Task: estimate the r²SCAN+rVV10 result for Fe6GeMn [P-6m2].
Answer: density of states within about 0.4 eV of the Fermi level 0.650 states/eV per atom, spin polarisation near the Fermi level -48.13 % and largest spin moment on one atom 3.809 μB

Q: What does HISS give for a neutral Zr vacancy in a sheet of Zr2TiS6 (27-atom cell)?
A: The calculated widest gap near the Fermi level is 2.229 eV and the calculated gap between filled and empty levels is 2.229 eV.

Q: What does HSE06 give for magnesium substituting for sodium (Mg(Na)) in AsNaSSe [Cc] (1 in 8)?
A: The calculated gap between filled and empty levels is 0.000 eV.

Task: estimate the optB88-vdW result for AuCa2Ge4Pt3 [P-4m2].
Answer: density of states within about 0.4 eV of the Fermi level 0.434 states/eV per atom

Task: estimate the HSE06 result for the (100) surface of SrPdNiAl5 [Imm2] (10.1 Å film).
Answer: calculated band gap 0.00 eV

Q: What does HSEsol give for a neutral Se-on-Te antisite (site 5 of 5) in a sheet of In2Ga4Te5Se (36-atom cell) (remark: doubtful)?
A: The ionization energy is 5.61 eV.

Q: What does HSE06 give for Cu substituting for Ni (site 6 of 6) in Co5Pt3Ni6 [P3m1] (16.7% Cu)?
A: The density of states within about 0.4 eV of the Fermi level is 0.411 states/eV per atom, the spin polarisation near the Fermi level is -38.39 %, the net spin moment of the cell is 15.33 μB and the largest spin moment on one atom is 2.313 μB.

Q: What does r2SCAN give for RuV4W [Cmmm]?
A: The energy of formation is -0.26 eV/atom.

Task: estimate the r2SCAN result for zirconium substituting for scandium (Zr(Sc)) in LaMg9Sc2 [C2/m] (1 in 6).
Answer: density of states within about 0.4 eV of the Fermi level 0.837 states/eV per atom

Q: What does r2SCAN give for Al2ScSi [I-4m2]?
A: The energy of formation is -0.40 eV/atom.

Q: What does HSE12s give for the (100) face of HgC4N2H4Br2 [C2/m] (17.9 Å film)?
A: The ionization energy is 6.58 eV.

Task: estimate the rMS-RPBEl result for tin monoarsenide [R3m].
Answer: calculated band gap 0.00 eV

Q: What does PET-OMAD-S (machine-learned potential) give for zinc substituting for copper (Zn(Cu)) (site 1 of 2) in Al2Cu2IrNiTi2 [P-4m2] (1 in 8)?
A: The substitution energy is 0.10 eV.

Task: estimate the HSE06 result for the (110) face of CoFe2 [I4/mmm] (7.9 Å film) (remark: doubtful: the cells may be in different spin or electronic states, so their differences needn't come from the stated change).
Answer: net moment 2.62 μB/atom

Task: estimate the SevenNet-l3i5 (machine-learned potential) result for Bi2CaSc [R-3m].
Answer: elastic constant C44 22.59 GPa, Poisson's ratio (Hill average) 0.374, longitudinal speed of sound in a polycrystal 2.781 km/s, transverse speed of sound in a polycrystal 1.249 km/s and elastic Debye temperature 133.5 K

Task: estimate the r2SCAN result for a neutral Ag vacancy (site 1 of 2) in Ag3Sn [I4/mmm] (32-atom cell, Ag-rich).
Answer: defect formation energy 0.23 eV

Q: What does r2SCAN give for the (100) surface of TiCo2Al [Imm2] (6.2 Å film) (remark: doubtful: it includes the strain energy of another functional's geometry)?
A: The surface energy is 2.27 J/m2.

Task: estimate the r²SCAN+D3(BJ)-ATM+SOC result for bismuth substituting for selenium (Bi(Se)) in NbS6Se2W3 [Imm2] (1 in 4) (remark: doubtful: it includes the strain energy of another functional's geometry).
Answer: substitution energy 2.24 eV

Task: estimate the PBEsol result for germanium substituting for phosphorus (Ge(P)) (8-fold site) in Cd2P4Sr3 [C2/m] (1 in 16) (remark: doubtful).
Answer: net spin moment of the cell 0.234 μB and largest spin moment on one atom 0.018 μB

Q: What does r2SCAN give for the (001) face of ferrous niobate [C2/m] (6.0 Å film)?
A: The ionization energy is 3.59 eV.

Task: estimate the r²SCAN+D3(BJ) result for Lu substituting for Hf (site 1 of 2) in HfSnS4 [P3m1] (1 in 6).
Answer: lattice constant a 3.664 Å, lattice constant c 23.51 Å, mean distance from the doped site to its 6 nearest neighbours 2.630 Å and change in volume per atom -0.288 %

Q: What does HSE06 give for Zr5Ta3C4 [Cm]?
A: The density of states within about 0.4 eV of the Fermi level is 0.442 states/eV per atom and the highest zone-centre vibration of the computed cell is 683.1 cm⁻¹.

Task: estimate the PBEsol+D3(BJ) result for ordered GaP0.5Sb0.5 [Pmn21].
Answer: volume 23.5 Å³/atom

Task: estimate the HSE06 result for Tl substituting for Al in La5Ag4Al [P4/mmm] (1 in 4).
Answer: substitution energy -0.10 eV